When the (11-20) facet of AlB2-type LuB2 [No. 191] (d_slab = 6.4 Å) is calculated with DFT-PBEsol, the surface formation energy is 2.87 J m⁻². When the (010) facet of MnPd4Zn [No. 11] (d_slab = 8.3 Å) is calculated with MACE-MPA-0 (machine-learned potential) (remark: not the ground state), the surface formation energy is 1.44 J m⁻². We ran PW91 on the (110) surface of Au [Im-3m] (9.3 Å film) and found that its surface formation energy is 1.12 J m⁻². As measured, Au (Fm-3m) has a mean surface energy of 1.41 J/m² (at melting point, in vacuum, zero creep). We ran DFT-PBE on the (0001) facet of Fe3Sn [No. 194] (d_slab = 8.5 Å) (remark: doubtful: it includes the strain energy of another functional's geometry) and found that its surface formation energy is 1.32 J m⁻². We ran rVV10 on the (110) surface of HfZrN2 [P4/mmm] (9.0 Å film) (remark: doubtful: it includes the strain energy of another functional's geometry) and found that its surface formation energy is 1.69 J m⁻². We ran DFT-PBE on the (010) facet of AlBP2 [No. 8] (d_slab = 5.0 Å) (remark: doubtful: it includes the strain energy of another functional's geometry) and found that its surface formation energy is 0.97 J m⁻². We ran PET-MAD-S 1.6 (machine-learned potential) on the (100) facet of Ti4NbN5 [No. 87] (d_slab = 13.5 Å) and found that its surface formation energy is 1.81 J m⁻². When the (110) surface of zinc-blende GaAs [F-43m] (8.0 Å film) is calculated with Tersoff (force field), the surface formation energy is 0.92 J m⁻². As measured, it has a surface energy of 0.87 J/m² ((110) face, fracture energy, fracture experiments). When the (100) facet of ε-AuSn2 (d_slab = 3.5 Å) is calculated with DFT-PBE (remark: doubtful: it includes the strain energy of another functional's geometry), the surface formation energy is 0.45 J m⁻². When the (010) surface of RuIr5 [C2/m] (8.1 Å film) is calculated with PET-OMat-S (machine-learned potential), the surface formation energy is 2.86 J m⁻². We ran MACE-MPA-0 (machine-learned potential) on the (100) surface of Sc3In2N5 [C2/m] (9.2 Å film) and found that its surface formation energy is 1.63 J m⁻². When the (11-20) facet of MgZnSe2 [No. 156] (d_slab = 10.4 Å) is calculated with DFT-PBE, the surface formation energy is 0.34 J m⁻². We ran DFT-PBEsol on the (001) facet of orthorhombic LaTiO3 (d_slab = 11.0 Å) and found that its surface formation energy is 1.23 J m⁻². When the (11-20) surface of Sn2GeSeTe2 [P3m1] (6.5 Å film) is calculated with PET-OMat-S (machine-learned potential), the surface formation energy is 0.32 J m⁻². We ran MACE-MPA-0 (machine-learned potential) on the (11-20) facet of CoFe [No. 187] (d_slab = 7.4 Å) and found that its surface formation energy is 2.34 J m⁻². When the (001) surface of Ag2CO3 [P21/m] (9.8 Å film) is calculated with PET-OMat-S+D3(BJ) (machine-learned potential), the surface formation energy is 0.57 J m⁻². When the (10-10) facet of wurtzite AlP (d_slab = 10.0 Å) is calculated with PET-MAD-S 1.6 (machine-learned potential), the surface formation energy is 0.89 J m⁻². We ran DFT-PBEsol on the (001) facet of TaGaAs [No. 5] (d_slab = 4.5 Å) and found that its surface formation energy is 1.50 J m⁻². When the (10-10) surface of nickeline (NiAs) [P63/mmc] (15.6 Å film) is calculated with DFT (r2SCAN), the surface formation energy is 0.91 J m⁻². We ran DFT-PBE on the (100) surface of In2GaAs3 [Imm2] (6.3 Å film) (remark: doubtful: it includes the strain energy of another functional's geometry) and found that its surface formation energy is 0.49 J m⁻². When the (010) facet of HfZr2MoC4 [No. 8] (d_slab = 8.1 Å) is calculated with PET-OMAD-S (machine-learned potential), the surface formation energy is 3.12 J m⁻². When the (10-11) facet of Pt3Pd2 [No. 166] (d_slab = 9.5 Å) is calculated with DFT-PBE (remark: doubtful: it includes the strain energy of another functional's geometry), the surface formation energy is 1.75 J m⁻². When the (111) surface of GdPd3 [Pm-3m] (9.4 Å film) is calculated with DFT-PBE (remark: doubtful: it includes the strain energy of another functional's geometry), the surface formation energy is 1.26 J m⁻². When the (100) facet of GeZrO4 [No. 65] (d_slab = 6.6 Å) is calculated with DFT-PBEsol (remark: doubtful: it includes the strain energy of another functional's geometry), the surface formation energy is 0.75 J m⁻². When the (11-20) surface of InGaPSb [R3m] (4.3 Å film) is calculated with r2SCAN+SOC (remark: doubtful: it includes the strain energy of another functional's geometry), the surface formation energy is 0.30 J m⁻². We ran DFT-PBE on the (110) facet of rock-salt KCl [No. 225] (d_slab = 9.0 Å) and found that its surface formation energy is 0.25 J m⁻². In the lab, KCl (Fm-3m) shows a surface energy of 0.11 J/m² (298 K). When the (10-11) surface of LaAu2 [P6/mmm] (13.5 Å film) is calculated with LDA (VWN) (remark: doubtful: it includes the strain energy of another functional's geometry), the surface formation energy is 0.92 J m⁻². When the (11-20) facet of hexagonal MoP (d_slab = 8.0 Å) is calculated with MACE-MPA-0 (machine-learned potential), the surface formation energy is 2.27 J m⁻². When the (110) facet of chalcopyrite BeSiN2 (d_slab = 5.8 Å) is calculated with DFT-PBE, the surface formation energy is 2.35 J m⁻². When the (010) surface of Ga [Cmce] (11.5 Å film) is calculated with DFT-PBEsol, the surface formation energy is 1.01 J m⁻². Experiment gives Ga (Cmce) a mean surface energy of 0.767 J/m² (283 to 293 K). When the (11-20) facet of HgSnN2 [No. 160] (d_slab = 7.1 Å) is calculated with DFT-PBEsol, the surface formation energy is 0.82 J m⁻². When the (110) facet of CaB6 [No. 221] (d_slab = 5.9 Å) is calculated with DFT-PBE, the surface formation energy is 2.88 J m⁻².